Computed values

| compound | space group | case | functional | result |
|---|---|---|---|---|
| orthorhombic perovskite BaTiO3 | - | under uniaxial strain of +3% in the [010] direction, other dimensions fixed | PBE | average nearest-neighbor distance ⟨d_NN⟩ 2.060 angstrom; shortest Ba–neighbor distance in the first coordination shell 2.766 angstrom; first-shell Ba bond distance (max.) 3.093 angstrom |
| FeNbS4 | Cmmm | - | PBE | DOS within ~0.4 eV of E_F 0.681 states/eV per atom; highest spin magnetic moment among all atomic sites 1.206 μ_B |